PBE predicts that K2CrS2 (Immm, no. 71) has an enthalpy of formation of -0.88 eV per atom.